DFT results

Calculations on α-cristobalite GeO2 in P41212 with r²SCAN (remark: signs depend on the cell's orientation) yield an electrooptic constant r<sub>41</sub> of 0.28 pm/V.